Calculated properties

VPd9Bi2 in P4/mmm by r²SCAN => mean Bader effective charge QB of V 1.26 e, mean Bader effective charge QB of Pd -0.29 e, mean Bader effective charge QB of Bi 0.66 e
Ca2ZnSn in Amm2 by r²SCAN => mean Bader effective charge QB of Ca 1.36 e, mean Bader effective charge QB of Zn -1.07 e, mean Bader effective charge QB of Sn -1.65 e
tetragonal PtSiZr₄ in No. 124 by r²SCAN => mean Bader effective charge QB of Zr 0.91 e, mean Bader effective charge QB of Pt -1.88 e, mean Bader effective charge QB of Si -1.75 e
hexagonal Fe₃Sc₂Sn in No. 194 by r²SCAN => mean Bader effective charge QB of Sc 1.46 e, mean Bader effective charge QB of Fe -0.62 e, mean Bader effective charge QB of Sn -1.04 e
Pd3PtAl3Ge in R3 by r²SCAN => mean Bader effective charge QB of Pd -1.25 e, mean Bader effective charge QB of Pt -2.29 e, mean Bader effective charge QB of Al 1.94 e, mean Bader effective charge QB of Ge 0.23 e
orthorhombic C₇H₉N in No. 43 by r²SCAN+rVV10 => mean Bader effective charge QB of C 0.13 e, mean Bader effective charge QB of H 0.05 e, mean Bader effective charge QB of N -1.31 e
monoclinic C₉H₁₅CoNO₇P₂ in No. 9 by r²SCAN+rVV10 => mean Bader effective charge QB of N -1.05 e, mean Bader effective charge QB of H 0.22 e, mean Bader effective charge QB of Co 1.44 e, mean Bader effective charge QB of C -0.07 e, mean Bader effective charge QB of P 3.65 e, mean Bader effective charge QB of O -1.47 e
hexagonal As₂PRu₃Sc₃ in No. 189 by r²SCAN => mean Bader effective charge QB of Sc 1.60 e, mean Bader effective charge QB of Ru -0.52 e, mean Bader effective charge QB of As -1.32 e, mean Bader effective charge QB of P -0.60 e
orthorhombic Ga₃La₇N₂ in No. 65 by r²SCAN => mean Bader effective charge QB of La 1.22 e, mean Bader effective charge QB of Ga -1.63 e, mean Bader effective charge QB of N -1.84 e
orthorhombic P₃PtSr₂ in No. 69 by r²SCAN => mean Bader effective charge QB of Sr 1.45 e, mean Bader effective charge QB of Pt -0.89 e, mean Bader effective charge QB of P -0.67 e
monoclinic AuInSr₃ in No. 12 by r²SCAN => mean Bader effective charge QB of Sr 1.18 e, mean Bader effective charge QB of Au -1.72 e, mean Bader effective charge QB of In -1.81 e
cubic CoFe₄Nb in No. 216 by r²SCAN => mean Bader effective charge QB of Nb 1.12 e, mean Bader effective charge QB of Fe -0.25 e, mean Bader effective charge QB of Co -0.11 e
tetragonal Au₄PdZn₅ in No. 123 by r²SCAN => mean Bader effective charge QB of Pd -0.48 e, mean Bader effective charge QB of Au -0.63 e, mean Bader effective charge QB of Zn 0.60 e
La2Rh2Ga in Cmce by r²SCAN => mean Bader effective charge QB of La 1.31 e, mean Bader effective charge QB of Rh -1.21 e, mean Bader effective charge QB of Ga -0.20 e
monoclinic F₂MnO in No. 12 by r²SCAN+U+rVV10 => mean Bader effective charge QB of Mn 1.65 e, mean Bader effective charge QB of O 0.00 e, mean Bader effective charge QB of F -0.82 e
Pt5Ge2 in P4/mmm by r²SCAN => mean Bader effective charge QB of Pt -0.33 e, mean Bader effective charge QB of Ge 0.82 e
Ba5InSi2 in I4/mcm by r²SCAN => mean Bader effective charge QB of Ba 1.05 e, mean Bader effective charge QB of In -2.01 e, mean Bader effective charge QB of Si -1.62 e
orthorhombic Ga₄RhRu₃ in No. 47 by r²SCAN => mean Bader effective charge QB of Ru -0.58 e, mean Bader effective charge QB of Rh -0.66 e, mean Bader effective charge QB of Ga 0.60 e
orthorhombic C₂TcU in No. 62 by r²SCAN => mean Bader effective charge QB of U 1.90 e, mean Bader effective charge QB of Tc 0.90 e, mean Bader effective charge QB of C -1.40 e
orthorhombic GaIn₃O₆ in No. 36 by r²SCAN => mean Bader effective charge QB of In 1.98 e, mean Bader effective charge QB of Ga 1.87 e, mean Bader effective charge QB of O -1.30 e
tetragonal BaGa₄Pt₃ in No. 123 by r²SCAN => mean Bader effective charge QB of Ba 1.31 e, mean Bader effective charge QB of Pt -1.26 e, mean Bader effective charge QB of Ga 0.61 e
hexagonal Be₁₇Ti₂ in No. 194 by r²SCAN => mean Bader effective charge QB of Ti 1.31 e
Ti6Pt7Ga16 in Fm-3m by r²SCAN => mean Bader effective charge QB of Ti 1.19 e, mean Bader effective charge QB of Pt -1.57 e, mean Bader effective charge QB of Ga 0.24 e
Tl(HF)2(AsF6) in C2/m by r²SCAN => mean Bader effective charge QB of Tl 0.94 e, mean Bader effective charge QB of As 3.26 e, mean Bader effective charge QB of H 0.75 e, mean Bader effective charge QB of F -0.71 e
CaCu6Al5 in Fddd by r²SCAN => mean Bader effective charge QB of Ca 1.34 e, mean Bader effective charge QB of Cu -1.23 e, mean Bader effective charge QB of Al 1.20 e
orthorhombic AlGa₂Ti₃ in No. 65 by r²SCAN => mean Bader effective charge QB of Ti 0.89 e, mean Bader effective charge QB of Ga -1.22 e, mean Bader effective charge QB of Al -0.22 e
SrSnSe2 in P21/m by r²SCAN+rVV10 => mean Bader effective charge QB of Sr 1.50 e, mean Bader effective charge QB of Sn 0.91 e, mean Bader effective charge QB of Se -1.20 e
hexagonal Fe₆Sn₆Y in No. 191 by r²SCAN => mean Bader effective charge QB of Y 1.52 e, mean Bader effective charge QB of Fe 0.01 e, mean Bader effective charge QB of Sn -0.26 e
orthorhombic Cu₂Pu in No. 74 by r²SCAN => mean Bader effective charge QB of Pu 1.16 e, mean Bader effective charge QB of Cu -0.58 e
monoclinic CaCo₄O₈ in No. 12 by r²SCAN+U => mean Bader effective charge QB of Ca 1.63 e, mean Bader effective charge QB of Co 1.57 e, mean Bader effective charge QB of O -0.99 e
Ca2Pt4AgSn3 in P-4m2 by r²SCAN => mean Bader effective charge QB of Ca 1.47 e, mean Bader effective charge QB of Pt -1.11 e, mean Bader effective charge QB of Ag -0.09 e, mean Bader effective charge QB of Sn 0.53 e
Ca4Al6O13 in I-43m by r²SCAN => mean Bader effective charge QB of Ca 1.61 e, mean Bader effective charge QB of Al 2.56 e, mean Bader effective charge QB of O -1.68 e